Computed values

Calculations on AgInI4 in P2/m with PBE+D3 yield a calculated band gap of 0.5 eV.
Calculations on D024 HfPd3 in P63/mmc with PBEsol yield a density of states within about 0.4 eV of the Fermi level of 0.149 states/eV per atom.
Calculations on the (11-20) facet of rhombohedral ordered K0.5Na0.5I in R-3m (slab thickness = 4.7 Å) with PBE+D4 yield a calculated smallest direct gap of 3.648 eV.
Calculations on an In substitutional on Sn (site 2 of 4) in orthorhombic La3Sn7 in Cmmm (7.14% In-doped) with LDA yield a density of states within about 0.4 eV of the Fermi level of 0.473 states/eV per atom.
Calculations on a neutral In vacancy in InAl3N4 in P3m1 (32-atom cell) with r²SCAN (remark: doubtful) yield a net spin moment of the cell of 3 μB.
Calculations on V substituting for Ti (site 1 of 2) in HfZrTi2S8 in P2/m (1 in 4) with PBE+D3(BJ) yield a lattice constant a of 6.034 Å, a lattice constant b of 3.484 Å, a lattice constant c of 11.23 Å, a mean distance from the doped site to its 6 nearest neighbours of 2.402 Å and a change in volume per atom of -1.262 %.
Calculations on the (1 0 1) facet of tetragonal KInTe2 in I4/mcm (slab thickness = 8.5 Å) with RPBE+D3 (remark: doubtful: it includes the strain energy of another functional's geometry) yield a surface energy of 0.4 J/m².
With PBE, we obtain for the (0001) facet of C40 niobium disilicide in P6_422 (slab thickness = 8.8 Å) a work function of 4.0 eV. In experiments on NbSi2 (P6222), the work function is 4.18 eV (298 K).
Calculations on orthorhombic ordered W0.5Mo0.5N in Pmm2 with RPBE yield a density of states within about 0.2 eV of the Fermi level of 0.522 states/eV per atom.
Calculations on tetragonal TiNbRu2 in P4/mmm with PET-OMat-S (machine-learned potential) yield a bulk modulus of 217 GPa.
With LDA, we obtain for a neutral vacant Mg site in wurtzite magnesium sulfide in P6_3mc (periodic cell with 36 atoms) a net spin moment of the cell of 2.003 μB and a largest spin moment on one atom of 0.227 μB.
With WC, we obtain for ε-Ag3Sn in Pmmn a density of states within about 0.4 eV of the Fermi level of 0.279 states/eV per atom.
With PBEsol, we obtain for neutral Ge on the Sn site in tetragonal ordered Sn0.25Si0.25Ge0.5 in I-42d ((001) biaxial strain ε = -3%, 32-atom cell, relative to the pure elements) a defect formation energy of -0.1 eV.
With HSE06@PBE, we obtain for the (0 1 0) facet of monoclinic ordered Cd0.5Zn0.5Te in Cm (slab thickness = 8.8 Å) an electron affinity of 3.4 eV.
With PBEsol, we obtain for the (11-20) facet of trigonal Ga2NP in P3m1 (slab thickness = 5.3 Å) (remark: doubtful: it includes the strain energy of another functional's geometry) a surface energy of 0.8 J/m².
With PBEsol, we obtain for the (0 1 0) facet of orthorhombic TiAl2N3 in Pmmn (slab thickness = 8.2 Å) a work function of 3.0 eV.